Simulation summary

1. LiGa₂ in Fm3̄m, keeping the AuGa₂ lattice: PET-MAD-S 1.6 (machine-learned potential) stiffness matrix element C11 22.23 GPa, stiffness matrix element C12 23.99 GPa, stiffness matrix element C44 -5.66 GPa
2. NiAg₂Al in F4̄3m, keeping the NiCu₂Al lattice: PET-OMat-S (machine-learned potential) stiffness matrix element C11 356.6 GPa, stiffness matrix element C12 361.1 GPa, stiffness matrix element C44 125.8 GPa
3. CaSi₂ in I4/mmm: GGA-PBEsol (remark: doubtful: the cell is unstable against strain in DFT) stiffness matrix element C11 63.91 GPa, stiffness matrix element C12 30.19 GPa, stiffness matrix element C13 -3.02 GPa, stiffness matrix element C33 189.1 GPa, stiffness matrix element C44 -34.40 GPa
4. NiMo in Pm-3m: GGA-PBEsol (remark: doubtful: the cell is unstable against strain in DFT) stiffness matrix element C11 118.2 GPa, stiffness matrix element C12 326.2 GPa, stiffness matrix element C44 90.32 GPa